Computed values

Compound & Functional & Interfacial distance [Å] \\
\hline
Pd(001)/MgF₂(100) (rutile structure) & r2SCAN+rVV10 & 2.36 \\
Mo(110)/Ga₂O₃(112̄0) (corundum structure) & r2SCAN+rVV10 & 1.34 \\
Pt3Sn(111) on LiCl(110) (rock salt structure) & r2SCAN+rVV10 & 2.66 \\
Cu(111)/TiO₂(001) (brookite structure) & r2SCAN+rVV10 & 1.96 \\
TiN(001)/ZnO(112̄0) (wurtzite structure) & r2SCAN+rVV10 & 2.03 \\
Mo(110)/Zr-terminated CaZrO₃(010) (orthorhombic perovskite structure) & r2SCAN+rVV10 & 1.59 \\
AgMg(110)/YF₃(010) (β-YF3 structure) & r2SCAN+rVV10 & 2.35 \\
Nb(110)/HfSiO₄(101) (zircon structure) & r2SCAN+rVV10 & 1.99 \\